{"formula": "hydroxylated m-ZrO2(-111) with 4.5 × 10¹⁴ bridging OH/cm²", "case": "inhibitor layer of pyridine (bound by pyridine → pyridine*), A = 1.33 nm², θ = 0.8 molecules nm⁻²", "xc": "r2SCAN+rVV10", "remark": "this layer may not form", "average N-Zr bond length to the surface [angstrom]": 2.51, "mean fragment charge (Bader) for the largest adsorbed piece of a molecule [e]": 0.03, "inhibitor-induced change in the dipole moment of the cell, relative to the uninhibited surface, positive if its positive end points away from the surface [e Å]": 0.55}